Computed values

* an isolated pair of neutral Y and Hf atoms, lowest electronic state found, the interaction energy over the bare nuclei's repulsion: scalar-relativistic r²SCAN (remark: not checked against measurements) screening function φ(0.8 Å) 0.0114, screening function φ(0.9 Å) 0.00785, screening function φ(1 Å) 0.00544
* t-HfO₂ (001) slab in vacuum (P42/nmc, 6 cation layers), hkl in the 3.6 × 3.6 × 5.2 Å cell setting, 3 H₂O/25 Å² adsorbed on each face: LDA on r²SCAN+rVV10 geometries (remark: not checked against measurements; the film left that phase as it relaxed, and what it became depends on the search) slab energy in excess of the bulk crystal and free H₂O at 0 K, divided by the total area of both surfaces -1.332 J m⁻², energy measured from the monoclinic (P21/c) bulk and a reservoir of free H₂O at 0 K -237.7 meV per cation
* NH₂* → NH* + H* step on the Si-terminated IrSi(011) slab (axes b < a < c): RPBE//rev-vdW-DF2 activation barrier relative to the adsorbed reactant 1.81 eV
* HBr adsorbed on bare Pt(111), coverage 0.94 per nm², reacted: split into Br (on Pt) and H (on Pt), 1 Br-H bond opened: RPBE shortest adsorbate–surface H–Pt distance 1.55 Å
* sinoite (Si₂N₂O), oxygen on the nitrogen site, charge -2, spin 1/2, about C1 symmetry, nucleus: O with 2 Si at 1.60 to 1.66 Å, 1.66 Å from the atom with the most spin: DFT-HSE06 (remark: this charge is never the stable one) ¹⁷O HFC principal value A_ii (lowest in magnitude) -24.3 MHz, ¹⁷O principal hyperfine coupling constant (middle by magnitude) -24.6 MHz, principal component of A(¹⁷O) with the largest absolute value -36.9 MHz, A_iso^core(¹⁷O) 2.71 MHz
* Rh substituting for Al at the Σ5 (310)[001] symmetric tilt grain boundary in RhAl with the CsCl structure, substituting on the most compressed Al site, one antisite atom per 0.84 nm²: DFT-r2SCAN (remark: not checked against measurements) E_seg vs. substitutional solute in bulk RhAl (E_seg < 0: segregation favored) 0.41 eV
* RhCl₂ + Br⁻ channel of DEA to gaseous RhCl₂Br: r²SCAN-D4//ωB97X-D3(BJ) (remark: not checked against measurements; a ground state's spin is unsure) thermodynamic threshold (T = 0 K) -1.43 eV
* a 4-layer stack of WSi2N4 in AbBcBbA BcCaCcB CaAbAaC AbBcBbA stacking, sites lettered from the bottom, anions in capitals: rev-vdW-DF2 with spin-orbit coupling (remark: not checked against measurements) site-averaged electrostatic potential difference φ_2 − φ_1 (layers indexed bottom to top) 140.7 mV, site-averaged electrostatic potential difference φ_3 − φ_2 (layers indexed bottom to top) 139.9 mV, site-averaged electrostatic potential difference φ_4 − φ_3 (layers indexed bottom to top) 135.7 mV
* one P atom on free-standing monolayer h-BN with a divacancy, at its landing site: r²SCAN+rVV10 (remark: bonds of the sheet break open) out-of-plane distance from the sheet's midplane 0.00 Å, net atomic charge of P from Bader analysis 0.93 e, magnetic moment in the PAW sphere of P 0.20 μB, minimum P(guest)–N(sheet) distance 1.81 Å, minimum P(guest)–B(sheet) distance 1.96 Å, max. atomic displacement (sheet) 0.53 Å
* fluorine-doped R3m InGaZnO₄ with a dopant concentration of 1.4×10²¹ cm⁻³ (2.78% of the oxygen sites), crystal with Ga and Zn in separate layers, periodic array of neutral dopants, site beside 1 Ga and 3 Zn, at the undoped r2SCAN lattice, site symmetry m, no spin-orbit coupling: DFT-r2SCAN (remark: the same calculation in HSE06 missed its lab check; another form is close in energy, and other methods may prefer it) calculated Δ(E_C − E_V) on doping for the host-like band edges 0.026 eV
* polar Pca2₁ phase of Hf₀.₅Zr₀.₅O₂ with 6.25 cat.% Ce, film orientation (001), biaxial strain -1%, one Hf₁₅Zr₁₅Ce₂O₆₄ SQS, switching path: uniform, via tetragonal: r²SCAN+rVV10 mean displacement of the anion sublattice relative to the cation sublattice 0.572 Å, effective charge per anion over the polarization reversal path -1.99 e
* NiSi [Pnma], tin at the silicon position: PBEsol + defect scattering theory (remark: not checked against measurements) orientationally averaged specific residual resistivity (dilute limit) 1.72 μΩ cm per at.%